First-principles data

With HISS, we obtain for O-vacancy defect in a-In-Ga-Zn-O of metal composition In:Ga:Zn = 2:1:3 (atomic) (162-atom cell, configuration 5, Fermi energy at the conduction band edge, ½O$_{2}$ reference) (remark: a learned potential made the glass; not checked against measurements) an E$_{f}$ at the most stable site (q = +2) of 2.67 eV and an E$_{f}$ at the most stable site (q = 0) of 2.64 eV.
With HSE06, we obtain for an O vacancy in amorphous In-Ga-Zn oxide (In:Ga:Zn = 2:3:1) (mean over samples, Fermi level at the conduction band minimum, against ½O2) (remark: a learned potential made the glass; not checked against measurements) an E$_{f}$ at the most stable site (q = +2) of 2.10 eV and an E$_{f}$ at the most stable site (q = 0) of 2.46 eV.
With HSE06 (relaxed in HSE06), we obtain for O-vacancy defect in an a-In-Ga-O film composition of In:Ga = 1:1 (atomic) (180-atom cell, configuration 3, Fermi energy at the conduction band edge, ½O$_{2}$ reference) (remark: a learned potential made the glass; not checked against measurements; corrected for the glass's own relaxation) an E$_{f}$ at the most stable site (q = +2) of 1.84 eV.
Calculations on O vacancy in a-Ga$_{2}$O$_{3}$ (180-atom cell, configuration 7, Fermi energy at the conduction band edge, ½O$_{2}$ reference) with HSE06 (remark: a learned potential made the glass; not checked against measurements; corrected for the glass's own relaxation) yield an E$_{f}$ at the most stable site (q = 0) of 2.65 eV.
Calculations on H interstitial in low-density amorphous InGaZnO$_{4}$ (4.75 g/cm³) (168-atom cell, configuration 3, Fermi energy at the conduction band edge, ½H$_{2}$ reference) with r²SCAN (remark: a learned potential made the glass; not checked against measurements; includes a lasting rearrangement of the glass) yield a ΔE$_{f}$ of OH adjacent to two trapped electrons at its lowest-energy site (q = -1) of -0.04 eV.
Calculations on O-vacancy defect in an a-Ga-Zn-O film composition of Ga:Zn = 2:1 (atomic) (168-atom cell, configuration 2, Fermi energy at the conduction band edge, ½O$_{2}$ reference) with DD-PBE0 (remark: a learned potential made the glass; not checked against measurements) yield an E$_{f}$ at the most stable site (q = +2) of 4.59 eV and an E$_{f}$ at the most stable site (q = 0) of 2.95 eV.
Calculations on O-vacancy defect in a-In-Ga-Zn-O of metal composition In:Ga:Zn = 1:2:1 (atomic) (171-atom cell, configuration 2, Fermi energy at the conduction band edge, ½O$_{2}$ reference) with r²SCAN (remark: a learned potential made the glass; not checked against measurements; corrected for the glass's own relaxation) yield an E$_{f}$ at the most stable site (q = +2) of 1.77 eV.
Calculations on an O vacancy in amorphous In-Ga-Zn oxide (In:Ga:Zn = 5:1:6) (mean over samples, Fermi level at the conduction band minimum, against ½O2) with r²SCAN (remark: a learned potential made the glass; not checked against measurements) yield an E$_{f}$ at the most stable site (q = +2) of 1.57 eV and an E$_{f}$ at the most stable site (q = 0) of 2.67 eV.
With r²SCAN, we obtain for O-vacancy defect in an a-In-Ga-O film composition of In:Ga = 1:2 (atomic) (sample mean, E$_{F}$ at the conduction-band edge, referenced to ½O$_{2}$) (remark: a learned potential made the glass; not checked against measurements) an E$_{f}$ at the most stable site (q = +2) of 2.19 eV and an E$_{f}$ at the most stable site (q = 0) of 2.84 eV.
Calculations on a-In-Ga-Zn-O (In:Ga:Zn = 3:1:2) containing an H_i defect (168-atom cell, configuration 6, Fermi energy at the conduction band edge, ½H$_{2}$ reference) with HSE06 (relaxed in HSE06) (remark: a learned potential made the glass; not checked against measurements; includes a lasting rearrangement of the glass) yield a ΔE$_{f}$ of OH adjacent to two trapped electrons at its lowest-energy site (q = -1) of 0.87 eV.
With DD-PBE0, we obtain for O-vacancy defect in a-In-Ga-Zn-O of metal composition In:Ga:Zn = 2:1:1 (atomic) (171-atom cell, configuration 5, Fermi energy at the conduction band edge, ½O$_{2}$ reference) (remark: a learned potential made the glass; not checked against measurements) an E$_{f}$ at the most stable site (q = 0) of 1.81 eV.
Calculations on O-vacancy defect in an a-Ga-Zn-O film composition of Ga:Zn = 5:1 (atomic) (174-atom cell, configuration 4, Fermi energy at the conduction band edge, ½O$_{2}$ reference) with DD-PBE0 (remark: a learned potential made the glass; not checked against measurements) yield an E$_{f}$ at the most stable site (q = +2) of 5.11 eV and an E$_{f}$ at the most stable site (q = 0) of 2.64 eV.
Calculations on a-In-Ga-Zn-O (In:Ga:Zn = 2:1:2) containing an H_i defect (161-atom cell, configuration 7, Fermi energy at the conduction band edge, ½H$_{2}$ reference) with r²SCAN (remark: a learned potential made the glass; not checked against measurements) yield an E$_{f}$ at the most stable site (q = +1) of -1.46 eV and an energy of formation at the most favourable site (charge -1, only the hydride included at -1) of 0.93 eV.
With r²SCAN, we obtain for interstitial H in amorphous In-Ga oxide (In:Ga = 2:1) (180-atom sample no. 7, Fermi level at the conduction band minimum, against ½H2) (remark: a learned potential made the glass; not checked against measurements) an E$_{f}$ at the most stable site (q = +1) of -1.51 eV, an energy of formation at the most favourable site (charge -1, only the hydride included at -1) of 1.17 eV and a ΔE$_{f}$ of OH adjacent to two trapped electrons at its lowest-energy site (q = -1) of 0.73 eV.
Calculations on interstitial H in amorphous Ga-Zn oxide (Ga:Zn = 1:1) (162-atom sample no. 2, Fermi level at the conduction band minimum, against ½H2) with HSE06 (relaxed in HSE06) (remark: a learned potential made the glass; not checked against measurements; corrected for the glass's own relaxation) yield an E$_{f}$ at the most stable site (q = +1) of -0.40 eV.
Calculations on an O vacancy in amorphous In-Ga-Zn oxide (In:Ga:Zn = 4:2:3) (168-atom sample no. 6, Fermi level at the conduction band minimum, against ½O2) with HSE06 (remark: a learned potential made the glass; not checked against measurements) yield an E$_{f}$ at the most stable site (q = 0) of 2.40 eV.
Calculations on O-vacancy defect in an a-In-Zn-O film composition of In:Zn = 1:1 (atomic) (162-atom cell, configuration 5, Fermi energy at the conduction band edge, ½O$_{2}$ reference) with HSE06 (relaxed in HSE06) (remark: a learned potential made the glass; not checked against measurements; corrected for the glass's own relaxation) yield an E$_{f}$ at the most stable site (q = +2) of 1.69 eV.
With DD-PBE0, we obtain for a-In$_{2}$O$_{3}$:H_i (sample mean, E$_{F}$ at the conduction-band edge, referenced to ½H$_{2}$) (remark: a learned potential made the glass; not checked against measurements) an E$_{f}$ at the most stable site (q = +1) of -1.41 eV and an energy of formation at the most favourable site (charge -1, only the hydride included at -1) of 0.81 eV.
Calculations on a-In-Ga-Zn-O (In:Ga:Zn = 1:3:6) containing an H_i defect (154-atom cell, configuration 4, Fermi energy at the conduction band edge, ½H$_{2}$ reference) with HISS (remark: a learned potential made the glass; not checked against measurements; includes a lasting rearrangement of the glass) yield a ΔE$_{f}$ of OH adjacent to two trapped electrons at its lowest-energy site (q = -1) of -1.53 eV.
With HSE06 (relaxed in HSE06), we obtain for a-In-Ga-Zn-O (In:Ga:Zn = 2:2:1) containing an H_i defect (168-atom cell, configuration 6, Fermi energy at the conduction band edge, ½H$_{2}$ reference) (remark: a learned potential made the glass; not checked against measurements) an E$_{f}$ at the most stable site (q = +1) of -1.07 eV and an energy of formation at the most favourable site (charge -1, only the hydride included at -1) of 0.45 eV.
Calculations on a-In-Ga-Zn-O (In:Ga:Zn = 1:3:2) containing an H_i defect (168-atom cell, configuration 1, Fermi energy at the conduction band edge, ½H$_{2}$ reference) with r²SCAN (remark: a learned potential made the glass; not checked against measurements; includes a lasting rearrangement of the glass) yield a ΔE$_{f}$ of OH adjacent to two trapped electrons at its lowest-energy site (q = -1) of 0.22 eV.
Calculations on O-vacancy defect in a-In-Ga-Zn-O of metal composition In:Ga:Zn = 1:1:2 (atomic) (162-atom cell, configuration 8, Fermi energy at the conduction band edge, ½O$_{2}$ reference) with HISS (remark: a learned potential made the glass; not checked against measurements) yield an E$_{f}$ at the most stable site (q = +2) of 3.55 eV and an E$_{f}$ at the most stable site (q = 0) of 2.85 eV.
With HSE06 (relaxed in HSE06), we obtain for interstitial H in amorphous In-Ga-Zn oxide (In:Ga:Zn = 3:1:1) (168-atom sample no. 5, Fermi level at the conduction band minimum, against ½H2) (remark: a learned potential made the glass; not checked against measurements; includes a lasting rearrangement of the glass) a ΔE$_{f}$ of OH adjacent to two trapped electrons at its lowest-energy site (q = -1) of -0.12 eV.
With r²SCAN, we obtain for interstitial H in amorphous In-Ga-Zn oxide (In:Ga:Zn = 1:4:1) (174-atom sample no. 1, Fermi level at the conduction band minimum, against ½H2) (remark: a learned potential made the glass; not checked against measurements) an E$_{f}$ at the most stable site (q = +1) of -0.76 eV and an energy of formation at the most favourable site (charge -1, only the hydride included at -1) of 0.18 eV.